DFT results

Mg2AsH (R-3m)
functional: HSE06
theoretical band gap: 0.00 eV

Au2ThRb2Te4 (C2/m)
functional: PBEsol
remark: doubtful
mean electronic relative permittivity: 8.185
long-wavelength refractive index (mean over directions): 2.861

NiPtMo2 (Pmmm)
functional: r2SCAN
formation energy: -0.14 eV/atom

TiZr2Mg3N6 (C2/m)
functional: PBEsol
remark: doubtful
electron effective mass: 0.37 m_e

Ga3AlZn4Sc2 (C222)
functional: PET-OMat-S (machine-learned potential)
shear modulus (Hill average): 31.67 GPa
Young's modulus (Hill average): 83.65 GPa
Poisson's ratio (Hill average): 0.321
longitudinal speed of sound in a polycrystal: 4.639 km/s
transverse speed of sound in a polycrystal: 2.383 km/s
elastic Debye temperature: 306.1 K

InGa3P2Sb2 (Pm), -4.5% uniaxial strain along [100]
functional: HSE06
volume: 24.9 Å³/atom

V2B3 (Cmcm), biaxial ε∥ = -2%, (001) plane
functional: r2SCAN
longest distance from B to its first shell of neighbours: 1.755 Å
strain normal to the (001) plane: 0.738 %

VFeCoGa (F-43m)
functional: PBEsol+DMFT
largest lasting moment of a d shell in the paramagnet: 0.536 μB
largest instantaneous moment of a d shell: 1.779 μB
mass enhancement of the quasiparticles: 1.769